DFT results

A metal with a share of the trapped electrons at interstitial H (charge -1; with two electrons trapped on metals) in InGaZnO4 (amorphous, low density, 4.75 g/cm³) was studied in HSE06 ΔSCF on r²SCAN geometries (remark: not checked against measurements; a learned potential made the glass; without the cell's charged background, about 0.2 eV higher per unit of positive charge; some sites may ionize in a larger cell; most sites include a lasting rearrangement of the glass; most sites are probably less stable than at charge +1), where its site-averaged Ga 2p CLS (5 Ga sites, site BE minus mean Ga BE in the defect-free film) equals -0.82 eV, its Ga 2p binding energy minus its mean value in the defect-free film (minimum over 5 Ga sites) equals -1.18 eV and its ΔBE(Ga 2p) relative to the Ga mean in the defect-free film (max of 5 Ga sites) equals -0.59 eV.